Cs4RbCuO2Te (space group P4/mmm), under +2.25% shear between [110] and [001] by HISS => computed minimum direct band gap 2.472 eV, strain energy 0.324 meV/atom, τ 0.127 GPa
ordered Hg0.5Zn0.5Te (space group P-4m2), +3% equibiaxial strain in (001) by evGW@r2SCAN => computed minimum direct band gap 0.930 eV
Al2BP3 (space group P3m1) by evGW0@r2SCAN => computed minimum direct band gap 2.361 eV
ordered Ge0.25Sn0.75O2 (space group Pmmm), lattice parameters set to HfSn3O8 values by TM => computed minimum direct band gap 0.426 eV
KHgF (space group P4/nmm) by WC => computed minimum direct band gap 1.871 eV
Li2BaCaAs2 (space group P-3m1) by DFT (r2SCAN) => computed minimum direct band gap 1.242 eV
LaCuS2 (space group P3m1), pressure: 1 GPa by hybrid DFT (HSE06) => computed minimum direct band gap 2.881 eV
SrCO3 (space group R32) by hybrid DFT (HSE06) => computed minimum direct band gap 6.549 eV
Pb5HgSe3Te3 (space group P3m1) by PBEsol0 => computed minimum direct band gap 1.542 eV
LiZn2InSe4 (space group I-42m) by HISS => computed minimum direct band gap 2.911 eV, mh* (harmonic average over directions) 0.377 m0, shear modulus (VRH average) 23.27 GPa, E_Hill 60.60 GPa, elastic constant C11 68.34 GPa, elastic constant C12 40.65 GPa
ordered Cs0.5K0.5HS (space group Pm), +1% equibiaxial strain in (100) by GW (G0W0 from HSE06) => computed minimum direct band gap 5.738 eV
RbBiSeTe (space group R3m), lattice parameters set to RbBiSTe values by hybrid DFT (HSE06) => computed minimum direct band gap 2.018 eV